α-quartz SiO<sub>2</sub>(10-10) with 7.6 vicinal silanols per nm², band of the O-H stretch of weakly hydrogen-bonded OH bonded to Si (one mode per cell) at the reacting site before the step O-H* + SiMe3(NMe2) → O-SiMe3* + HNMe2, 1.3 nm² per periodic cell by HSE06-D3(BJ) (remark: not checked against measurements) => surface-normal component of the infrared intensity per cell 11 km/mol
pristine β-Si<sub>3</sub>N<sub>4</sub>(0001), band of the antisymmetric C-H stretch of CH3 bonded to N (the 2nd highest in wavenumber of 3 such; one mode per cell) at the reacting site after the step SiMe3(NMe2) → SiMe3* + NMe2*, 1.5 nm² per periodic cell by rev-vdW-DF2 (remark: not checked against measurements; the product may have lower forms) => surface-normal component of the infrared intensity per cell 4.4 km/mol
OH-modified Si(111) with one Si–OH bond at every surface Si atom, band of the Hf-Cl stretch of Cl bonded to Hf (mixed with the motion of the slab's own bonds; 2 modes per cell) at the reacting site after the step O-H* + HfCl4 → O-HfCl3* + HCl, 1.2 nm² per periodic cell by rev-vdW-DF2 (remark: not checked against measurements; an idealized termination; the product may have lower forms; less sure, as it couples to atoms that were held) => surface-normal component of the infrared intensity per cell 9.7 km/mol